Simulation summary

formula  system  functional  remark  result
bare Mo(110)  reaction Et2S → C2H5S* + C2H5* (Et2S = diethyl sulfide), 1.12 nm² cell  rev-vdW-DF2//r2SCAN+rVV10  not checked against measurements  reaction energy (from the separated reactants to the adsorbed products) -3.29 eV
splitting of chemisorbed MoF₃ into adsorbed MoF₂ and a fluorine adatom on Si-terminated Mo₅Si₃(110)  -  r2SCAN+rVV10//rev-vdW-DF2  this method puts whole depositions too far uphill  reaction energy (each species adsorbed separately) -0.32 eV
Ru(0001) whose terrace holds 8.9 O atoms per nm²  etch step *RuO + *O → RuO2(g) (the Ru is an adatom, and takes O from the terrace), periodic surface cell, 1.01 nm² in area  r2SCAN+rVV10  not checked against measurements  reaction energy (to the adsorbed products, before desorption) -0.29 eV; reaction energy (to the adsorbed product in its lowest form found) -0.52 eV
reaction chain-C6* → CCCC* + C2* on Si-terminated C54-TiSi2(111)  chain-C6: a chain of bare carbon atoms  RPBE//rev-vdW-DF2  not checked against measurements; the surface itself rearranges  reaction energy (each species adsorbed separately) 0.70 eV
reaction Ta((CH3)3CN)(N(CH3)2)(NH3)* → Ta((CH3)3CN)(NH3)* + N(CH3)2* on N-terminated ε-TaN(10-11)  -  optB88-vdW//rev-vdW-DF2  this method puts whole depositions too far uphill  reaction energy (each species adsorbed separately) 0.26 eV
amorphous SiO2 with 4.1 OH per nm²  reaction O-SiH(NMe2)2* → O-SiH(NMeCH2)* + HNMe2 (hydrogen transfer between ligands; following O-H* + SiH(NMe2)3 → O-SiH(NMe2)2* + HNMe2; the grafted Si is bonded to one O of the surface), 1.45 nm² cell  HSE06-D3(BJ)//r2SCAN+rVV10  not checked against measurements; one patch of a glass that a learned potential made; other bonds change too  reaction energy (to the separated products) 2.91 eV; reaction energy (to the adsorbed products, before desorption) 1.50 eV; desorption energy of the gaseous product 1.41 eV
AlN(0001), with NH2 on three in four of the top Al atoms and NH3 on the rest  reaction N-H* + Hf(NMe2)4 → N-Hf(NMe2)3* + HNMe2 (Hf(NMe2)4 = tetrakis(dimethylamido)hafnium), 1.00 nm² cell  HSE06-D3(BJ)//r2SCAN+rVV10  not checked against measurements; includes a surface proton's move; the gaseous product is hardly bound there; the polar slab has an unscreened field  reaction energy (from the separated reactants to the adsorbed products) -0.10 eV
Cu(111) (clean surface)  reaction BuPO3H2 → C4H10O3P* + H* (by C-H scission; BuPO3H2 = butylphosphonic acid), 1.48 nm² of surface per supercell  optB88-vdW//r2SCAN+rVV10  not checked against measurements  reaction energy (from the separated reactants to the adsorbed products, with the surface annealed) -0.30 eV
the reaction Al(CH3)I2* → Al(CH3)I* + I* on Al-terminated θ-CuAl2(001)  -  rev-vdW-DF2  this method puts whole depositions too far uphill  reaction energy (each species adsorbed separately) 0.05 eV
splitting of chemisorbed TiHF₃ into adsorbed TiF₃ and a hydrogen adatom on Al-terminated Al₃Ti(110)  -  rev-vdW-DF2  this method puts whole depositions too far uphill  reaction energy (each species adsorbed separately) 0.52 eV
reaction Al(CH3CH(CH2)CH3)2* + ScCp2Cl* → Al(CH3CH(CH2)CH3)2Cl* + ScCp2* on Al/Sc-terminated Al3Sc(111)  -  optB88-vdW//rev-vdW-DF2  this method puts whole depositions too far uphill  reaction energy (each species adsorbed separately) 0.16 eV
W(110) (clean surface)  reaction [C5HF6O2]* + Mo(CO)6 → [C5HF6O2]Mo(CO)5* + CO at a full inhibitor layer of hexafluoroacetylacetone (enol) (bound by Hhfac → C5HO2F6* + ½ H2; 2.0 per nm²), 1.48 nm² of surface per supercell  rev-vdW-DF2//r2SCAN+rVV10  not checked against measurements; other bonds change too  reaction energy (from the separated reactants to the separated products) -0.31 eV